First-principles data

| compound | symmetry | case | functional | mean outward shift of the defect site's first shell of neighbours [Å] | largest shift of a host atom [Å] |
|---|---|---|---|---|---|
| orthorhombic rhodium germanide | - | neutral germanium on the rhodium site (GeRh), 32-atom supercell | DFT-r2SCAN | 0.180 | 0.306 |
| MoVS₄ | P6̄m2, no. 187 | neutral vanadium-site vacancy (v_V), 24-atom supercell | PBE+D3(BJ) | 0.074 | 0.089 |
| Co₃NiSi₈ | Cmmm, no. 65 | neutral silicon-site vacancy (VSi) (next to 2 Co and 2 Ni), 24-atom supercell | DFT-PBEsol | 0.010 | 0.037 |
| ordered Sc₀.₂₅In₀.₂₅Al₀.₅N | P3m1, no. 156 | neutral scandium-site vacancy (VSc), 32-atom supercell | DFT-r2SCAN | 0.130 | 0.209 |